DFT results

## rhombohedral Cd5Hg3Se6Te2 in R3m
PET-MAD-S 1.6 (machine-learned potential) results
atomic volume: 30.7 Å³/atom